{"compound": "Pd₂SrSbAs", "space_group": "I4/mmm", "method": "DFT (r2SCAN)", "As 4s PDOS per atom integrated over occupied states": 1.8, "barycentre of the filled part of the As 4s band referenced to the Fermi energy [eV]": -11.10, "As 4p PDOS per atom integrated over occupied states": 3.7, "barycentre of the filled part of the As 4p band referenced to the Fermi energy [eV]": -3.51}
{"compound": "Ga₄InAg₃La₂", "space_group": "P4̄m2", "method": "DFT (r2SCAN)", "interband ε_2 at 0.5 eV": 63, "interband ε_2 at 0.75 eV": 32, "interband ε_2 at 1 eV": 24, "interband ε_2 at 1.25 eV": 20, "interband ε_2 at 1.5 eV": 22, "interband ε_2 at 2 eV": 17}
{"compound": "AgTlCsCl₃", "space_group": "P2₁/m", "method": "r2SCAN + SOC", "spin-splitting energy ΔE (VB) [meV]": 0.00, "spin-splitting parameter α of the valence band [eV Å]": 0.00, "energy separation of the spin-split conduction bands [meV]": 0.00, "spin-splitting parameter α of the conduction band [eV Å]": 0.00}
{"compound": "SrCa2Zn2", "space_group": "Cmmm", "method": "DFT (r2SCAN)", "plasma frequency [eV]": 4.25, "v_F,rms [×10⁵ m/s]": 5.27, "ρ_0 × λ [×10⁻¹⁶ Ω m²]": 15.5, "ω_p,min [eV]": 2.88, "maximum plasma energy ħω_p [eV]": 5.23, "ρ × λ (best axis) [×10⁻¹⁶ Ω m²]": 10.7}
{"compound": "Sm2O2(CN2)", "space_group": "P-3m1", "method": "DFT (r2SCAN)", "N 2p PDOS per atom integrated over occupied states": 3.9, "VBM-referenced center of mass of the occupied N 2p partial DOS [eV]": -2.82}
{"compound": "C₁₉H₁₉FeN", "space_group": "P2₁", "method": "r2SCAN+rVV10", "N 2p PDOS per atom integrated over occupied states": 3.6, "VBM-referenced center of mass of the occupied N 2p partial DOS [eV]": -3.72, "H 1s PDOS per atom integrated over occupied states": 0.7, "VBM-referenced center of mass of the occupied H 1s partial DOS [eV]": -6.43, "Fe 3d PDOS per atom integrated over occupied states": 6.7, "VBM-referenced center of mass of the occupied Fe 3d partial DOS [eV]": -0.61}
{"compound": "PuPbRb₂Br₈", "space_group": "P2/m", "method": "r2SCAN+U", "average volume per atom [Å^3/atom]": 41.4}
{"compound": "RuW₂B₂", "space_group": "Pnnm", "method": "DFT (r2SCAN)", "plasma frequency [eV]": 3.46, "v_F,rms [×10⁵ m/s]": 2.93, "ρ_0 × λ [×10⁻¹⁶ Ω m²]": 13.6, "ω_p,min [eV]": 2.88, "maximum plasma energy ħω_p [eV]": 3.83, "ρ × λ (best axis) [×10⁻¹⁶ Ω m²]": 10.4}